Task: estimate the DFT-PBEsol result for BaAuO$_{2}$ [C2/m].
Answer: Θ$_{D}$ (elastic) 223.4 K